First-principles data

monoclinic ZrO₂ (P2₁/c), lithium-for-zirconium substitution, charge -2, spin 1/2, about C1 symmetry, nucleus: Zr with 7 O at 2.05 to 2.25 Å, 2.23 Å from the atom with the most spin; DD-PBE0 on HSE06 geometries (remark: this charge is never the stable one; the isotropic part is numerically unsure by about 3 MHz; the isotropic part lacks core polarization); isotropic component of the ⁹¹Zr hyperfine tensor: 10.8 MHz
HfZrO4 (Pc), W on Hf's site next to interstitial O, polar orthorhombic phase, Hf and Zr in alternate (001) planes, charge -2, spin 1, about C1 symmetry, nucleus: Zr with 8 O at 2.06 to 2.87 Å, 3.51 Å from the atom with the most spin; HSE06 hybrid DFT (remark: hardly checked against measurements for such a metal; the isotropic part is numerically unsure by about 3 MHz; the isotropic part lacks core polarization); isotropic component of the ⁹¹Zr hyperfine tensor: -5.35 MHz
zircon (ZrSiO₄), vacancy–fluorine complex (V_Si–F_O), charge 0, spin 1/2, about Cs symmetry, nucleus: Zr with 8 O at 2.14 to 2.20 Å, 2.16 Å from the atom with the most spin; PBEsol on HSE06 geometries (remark: the isotropic part is numerically unsure by about 3 MHz; the isotropic part lacks core polarization); isotropic component of the ⁹¹Zr hyperfine tensor: 5.30 MHz